First-principles data

A vacancy–Mn defect pair (V_Ga–Mn_Ga) in wurtzite GaN (spin-polarized, total moment 2 μB at charge state -1 and 3 μB at charge state -2) was studied in r²SCAN (remark: the spin is unsure; may be a broken-symmetry spin state; such values missed their lab check), where its PL band width W(0 K) for hole capture by the -2 state equals 0.30 eV.
Within HISS, Fe on the Si site (Fe_Si) in beta-Si3N4 (spin-polarized, total moment 5 μB at charge state -1 and 4 μB at charge state -2) (remark: such values missed their lab check) is found to have an emission linewidth at 0 K for electron capture by the -1 charge state of 0.60 eV and a PL band width W(0 K) for hole capture by the -2 state of 0.61 eV.
Within DD-r2SCAN, Ir on Hf's site in monoclinic HfO2 (P21/c) (net spin 1 μB at charge -2 and 0 μB at charge -3) (remark: one charge is never the lowest (negative U); such values missed their lab check) is found to have an emission linewidth at 0 K for electron capture by the -2 charge state of 0.49 eV.
Within HISS, a H–P defect pair (H_i–P_Si) in 4H-SiC (P6_3mc, No. 186) (at the h site of Si, total magnetic moment 1 μ_B for q = +1 and 0 μ_B for q = 0, metastable configuration for q = 0) (remark: one charge is never the lowest (negative U); such values missed their lab check) is found to have an emission linewidth at 0 K for electron capture by the +1 charge state of 0.42 eV and a PL band width W(0 K) for hole capture by the 0 state of 0.48 eV.